Calculated properties

[MS-B86bl] Y2Co2Ga (#15) (remark: doubtful: it includes the strain energy of another functional's geometry): formation enthalpy = -0.38 eV/atom